compound  method  remark  minimum energy thermochemically required for the reaction at 0 K [eV]
gas-phase electron-impact dissociative ionization e + SnF3(NH2) → SnF2(NH2)⁺ + F + 2e  ωB97M-V//ωB97X-D3(BJ)  not checked against measurements; a structure keeps a stray imaginary mode  13.42
gas-phase dissociative electron attachment e⁻ + ZrEtCl → ZrCl⁻ + C2H5  CCSD(T)//ωB97X-D3(BJ)  not checked against measurements; a ground state's spin is unsure  1.78